formula; symmetry; method; remark; κ_el at 300 K from the Wiedemann–Franz relation [W/(m·K)]; B/G; v_l [km s⁻¹]; transverse elastic wave velocity v_t [km s⁻¹]; mean sound velocity v_m [km s⁻¹]; Θ_D [K]; minimum lattice thermal conductivity κ_min [W/(m·K)]
Ag2TiIn; #225; r2SCAN; metallic, and in good metals electrons carry most of the heat; 26; 4.28; 3.95; 1.67; 1.89; 214; 0.59
V3Cu; Cmmm; r2SCAN; metallic, and in good metals electrons carry most of the heat; 28; 3.11; 6.13; 2.91; 3.27; 417; 1.2
LaIr2As2; P4/nmm; r2SCAN; metallic, and in good metals electrons carry most of the heat; 14; 2.47; 4.59; 2.35; 2.64; 296; 0.73
Sc3Zn2In; P4/mmm; r2SCAN; metallic, and in good metals electrons carry most of the heat; 27; 1.69; 5.15; 2.96; 3.29; 362; 0.84
Y3Rh2AgIn3; #189; r2SCAN; metallic, and in good metals electrons carry most of the heat; 22; 2.94; 4.19; 2.03; 2.28; 243; 0.59
Ti6CN5; #12; r2SCAN; metallic, and in good metals electrons carry most of the heat; 37; 1.41; 10.3; 6.20; 6.85; 960; 2.8
Ti5Ir3; #123; r2SCAN; metallic, and in good metals electrons carry most of the heat; 15; 2.65; 5.19; 2.60; 2.92; 351; 0.94
L12 Pt3Cd; -; r2SCAN; metallic, and in good metals electrons carry most of the heat; 57; 3.80; 3.97; 1.75; 1.98; 233; 0.65